Ca$_{11}$GaSb$_9$ (Iba2, no. 45) by r2SCAN+rVV10 shifted to the HSE06 gap → index of refraction for a-polarized light (589 nm) 4.39, n (E ∥ b, λ = 589 nm) 5.23, c-axis refractive index at 589 nm 4.30
Co$_4$HfSn$_6$ (I-42m, no. 121) by DFT (r2SCAN) → orbital-resolved DOS at E$_F$ for Hf 5d (eV⁻¹ per Hf atom) 0.70, orbital-resolved DOS at E$_F$ for Co 3d (eV⁻¹ per Co atom) 0.75, orbital-resolved DOS at E$_F$ for Sn 5s (eV⁻¹ per Sn atom) 0.025, orbital-resolved DOS at E$_F$ for Sn 5p (eV⁻¹ per Sn atom) 0.19
Ni5O8 (R-3m) by r2SCAN+U → cell volume per atom 10.2 Å³ per atom
Cu$_4$Si$_3$Th (P4/mmm, no. 123) by DFT (r2SCAN) → real part of the dielectric function at 633 nm 6.2, imaginary permittivity ε″ at 633 nm 17
CaCl$_6$LiPu (P-31c, no. 163) by r2SCAN+rVV10 → cell volume per atom 25.6 Å³ per atom
Pt$_2$Zn$_3$Zr (P6/mmm, no. 191) by DFT (r2SCAN) → ε$_2$ at 3 eV excluding the intraband (Drude) term 10, ε$_2$ at 5 eV excluding the intraband (Drude) term 9.3
BaCoIrP$_2$ (I-4m2, no. 119) by DFT (r2SCAN) → ρλ along the worst axis 17.3 ×10⁻¹⁶ Ω m²
HfNb$_6$Sn$_6$ (P6/mmm, no. 191) by DFT (r2SCAN) → compression modulus 120 GPa
Ca4ZnFe3Si8O24 (P2) by r2SCAN+U → oxygen 2p occupation number per atom 5.2, band center ε_2p − E$_{VBM}$ of occupied O states -5.09 eV
CaYCuTe3 (P21/m) by r2SCAN+rVV10 → C44 20.4 GPa, C55 19.6 GPa, C66 31.6 GPa, C15 -2.8 GPa, C25 -2.3 GPa, C35 2.8 GPa
NbPV (P-62m, no. 189) by DFT (r2SCAN) → average Nb Bader charge 0.95 e, average V Bader charge 0.78 e, average P Bader charge -1.73 e
P$_2$SbTe$_3$Y$_6$ (C2/m, no. 12) by r2SCAN+rVV10 → wavelength of the dip in reflectivity 740 nm, dip reflectivity R$_{dip}$ 22 %
RuSbTe (Pmn2$_1$, no. 31) by DFT (r2SCAN) → average atomic basin volume of ruthenium from Bader analysis 18.3 Å^3, average atomic basin volume of antimony from Bader analysis 23.8 Å^3, average atomic basin volume of tellurium from Bader analysis 25.7 Å^3
Fe$_2$GaSc (Pmma, no. 51) by DFT (r2SCAN) → net magnetization 0.80 T, spin polarization at the Fermi level -18 %
HfMoO4 (C2/m) by r2SCAN+U → average atomic basin volume of hafnium from Bader analysis 10.0 Å^3, average atomic basin volume of molybdenum from Bader analysis 10.8 Å^3, average atomic basin volume of oxygen from Bader analysis 13.0 Å^3
CuIn$_8$Mg$_2$ (P4/mmm, no. 123) by DFT (r2SCAN) → nearest-neighbour bond length d(Cu–In) 2.76 Å, distance between nearest indium atoms 3.18 Å, nearest-neighbour bond length d(Mg–In) 3.20 Å
Co$_2$FePt$_6$ (Fmmm, no. 69) by DFT (r2SCAN) → density of states at the Fermi energy 0.45 per eV per atom
CoGeRh$_4$Zn$_2$ (P4/mmm, no. 123) by DFT (r2SCAN) → net magnetization 0.37 T, spin polarization at the Fermi level -26 %
FeNi$_4$S$_4$ (I-42m, no. 121) by DFT (r2SCAN) → net magnetization 0.008 T, spin polarization at the Fermi level 68 %
Al$_2$Ni$_3$ (P4/mmm, no. 123) by DFT (r2SCAN) → unscreened Drude plasma energy 4.95 eV, minimum unscreened ħω_p over polarizations 3.69 eV, first (lowest) plasmon energy 17.51 eV, plasmonic quality factor −ε$_1$/ε$_2$ at 633 nm 0.34, total solar absorptance of an opaque surface 38 %, visible light transmission (VLT) through a 10 nm film 37 %
Cl$_2$F$_2$KV (Cmmm, no. 65) by r2SCAN+U → cell volume per atom 20.4 Å³ per atom
La$_8$NiSn$_2$ (C2/m, no. 12) by DFT (r2SCAN) → ε$_2$ at 0.5 eV excluding the intraband (Drude) term 79, ε$_2$ at 0.75 eV excluding the intraband (Drude) term 54, ε$_2$ at 1 eV excluding the intraband (Drude) term 39, ε$_2$ at 1.25 eV excluding the intraband (Drude) term 33, ε$_2$ at 1.5 eV excluding the intraband (Drude) term 26, ε$_2$ at 2 eV excluding the intraband (Drude) term 21
C14H10AgN5O3S2 (P2/c) by r2SCAN+rVV10 → band gap pressure coefficient -149 meV/GPa, calculated volumetric deformation potential of the energy gap 2.30 eV, calculated volume deformation potential of the minimum direct band gap 3.13 eV, bulk modulus (K) 15.4 GPa
AsBe$_2$Ge$_2$P$_3$ (C2, no. 5) by DFT (r2SCAN) → band gap pressure coefficient -20.1 meV/GPa, calculated volumetric deformation potential of the energy gap 1.75 eV, calculated volume deformation potential of the minimum direct band gap 2.20 eV, bulk modulus (K) 87.2 GPa